{"formula": "amorphous InGaZnO4 with a low mass density of 5.53 g cm⁻³", "case": "O atom (bonded to 4 In; 3.42 Å from the defect) at an O vacancy holding two H (charge +2; as one H on metal and a hydroxyl; the missing O was bonded to 2 In and 2 Zn; nearest metals In at 1.9 Å, In at 2.1 Å, Zn at 2.4 Å, Zn at 3.1 Å and Ga at 3.6 Å)", "xc": "LAK on r2SCAN geometries", "remark": "such values missed their lab check; a learned potential made the glass", "quadrupole coupling C_Q of ¹⁷O [MHz]": 1.68}
{"formula": "a-Ga2O3", "case": "O atom (bonded to 3 Ga at 1.83 to 1.85 Å), defect-free, quenched sample 3", "xc": "r2SCAN with semicore states", "remark": "such values missed their lab check; a learned potential made the glass", "quadrupole coupling C_Q of ¹⁷O [MHz]": 5.22}
{"formula": "amorphous InZnO_x (In/Zn = 1/3)", "case": "O atom (bonded to 5 Zn at 1.91 to 2.47 Å), defect-free, quenched sample 3", "xc": "r2SCAN with semicore states", "remark": "such values missed their lab check; a learned potential made the glass", "quadrupole coupling C_Q of ¹⁷O [MHz]": -4.01}
{"formula": "In-Ga-Zn oxide (amorphous, 5:1:6 metal atomic ratio)", "case": "O atom (bonded to 3 In and 1 Zn; 2.85 Å from the defect) at interstitial H (charge -1; as H on metal; nearest metals Zn at 1.9 Å, In at 2.0 Å, In at 2.2 Å, Zn at 3.2 Å and Ga at 3.3 Å)", "xc": "r2SCAN", "remark": "such values missed their lab check; a learned potential made the glass; usually not the lowest form at this charge", "quadrupole coupling C_Q of ¹⁷O [MHz]": 2.61, "field-gradient asymmetry η": 0.47}